{"compound": "triclinic Hf3ZrTi2N6", "space_group": "P-1", "method": "LDA (VWN)", "DOS near EF (about ±0.4 eV) [states/eV per atom]": 0.370}